Simulation summary

[PET-OMat-S (machine-learned potential)] DyY (No. 221) (remark: not the ground state): ΔE relative to P-6m2 = 131.5 meV/atom
[DFT (PBEsol)] c-boron nitride (remark: doubtful: it includes the strain energy of another functional's geometry): ΔE relative to P-6m2 = -34.13 meV/atom
[BLYP] B2 TiCu (Pm-3m), started as CsCl type (remark: doubtful: it includes the strain energy of another functional's geometry): ΔE relative to P-6m2 = -124.7 meV/atom
[r²SCAN+rVV10] monoclinic indium monoselenide (remark: doubtful: it includes the strain energy of another functional's geometry): ΔE relative to P-6m2 = 16.97 meV/atom
[DFT (LDA)] ZrTiN2 (R-3m) (remark: doubtful: it includes the strain energy of another functional's geometry): ΔE relative to P-6m2 = -86.37 meV/atom
[DFT (r2SCAN)] 2H-silicon carbide, input structure: wurtzite (B4) (remark: doubtful: it includes the strain energy of another functional's geometry): ΔE relative to P-6m2 = -505.6 meV/atom
[r²SCAN+D3(BJ)] InTe (indium monotelluride) (No. 225) (remark: doubtful: it includes the strain energy of another functional's geometry): ΔE relative to P-6m2 = 49.70 meV/atom
[MACE-MPA-0 (machine-learned potential)] ordered In0.5Al0.5N (No. 156): ΔE relative to P-6m2 = -282.1 meV/atom
[MACE-MPA-0+D3(BJ) (machine-learned potential)] MgZnO2 (R-3m): ΔE relative to P-6m2 = -27.64 meV/atom
[hybrid DFT (HSE06)] beta-gallium selenide (No. 194) (remark: doubtful: it includes the strain energy of another functional's geometry): ΔE relative to P-6m2 = 1.56 meV/atom
[LAK] ordered In0.5Ga0.5N (No. 33) (remark: doubtful: it includes the strain energy of another functional's geometry): ΔE relative to P-6m2 = -319.7 meV/atom
[LDA (VWN)] LuY (R-3m) (remark: doubtful: it includes the strain energy of another functional's geometry): ΔE relative to P-6m2 = 12.43 meV/atom